Calculated properties

S2V, 2D form, in the unit cell of NbS2 by PBE => ionization potential 5.92 eV
Cl6CoCr, 2D form by PBEsol => ionization potential 6.43 eV